DFT results

Compound, Space group, Case, Functional, Result
AgInTeSe, I212121, -, "AMSET without the carriers' screening of phonons (r2SCAN's bands fitted to HSE06's, with spin-orbit coupling)", "hole mobility at 300 K (AMSET) 61 cm2/V·s; p-type PF_max (AMSET, 300 K) 9.2 μW/(cm K²); p-type Seebeck coefficient S (10¹⁹ cm⁻³, 300 K, AMSET) 284 μV K⁻¹; maximum p-type thermoelectric figure of merit at 300 K (assumed κ_L) 0.22; AMSET-calculated p-type mobility at 300 K along the axis with the second-highest mobility 64 cm2/V·s; Fröhlich scattering rate for holes in the pristine material at 300 K 43.3 per ps"
Cu2HgSiS4, Pmn21, -, "AMSET without the carriers' screening of phonons (r2SCAN's bands fitted to HSE06's, with spin-orbit coupling)", "hole mobility at 300 K (AMSET) 16 cm2/V·s; p-type Seebeck coefficient S (10¹⁹ cm⁻³, 300 K, AMSET) 341 μV K⁻¹; AMSET-calculated p-type mobility at 300 K along the axis with the second-highest mobility 10 cm2/V·s; Fröhlich scattering rate for holes in the pristine material at 300 K 100.3 per ps; fraction of hole scattering due to polar phonons in the pure crystal at 300 K 96 %; AMSET electrical conductivity at 300 K for a hole concentration of 10¹⁹ cm⁻³ 19 S/cm"
HfSnS3, "Pnma, No. 62", "temperature: 300, carriers: holes, doping: 19", "AMSET, without screening, in r2SCAN with spin-orbit coupling", "hole mobility at 300 K (AMSET) 19 cm2/V·s; p-type Seebeck coefficient S (10¹⁹ cm⁻³, 300 K, AMSET) 270 μV K⁻¹; p-type PF_max (AMSET, 300 K) 2.6 μW/(cm K²)"
ZnBeSe2, I-42d, "temperature: 300, carriers: holes, doping: 19", AMSET in r2SCAN with spin-orbit coupling, "hole mobility at 300 K (AMSET) 53 cm2/V·s; p-type Seebeck coefficient S (10¹⁹ cm⁻³, 300 K, AMSET) 299 μV K⁻¹; p-type PF_max (AMSET, 300 K) 14.3 μW/(cm K²)"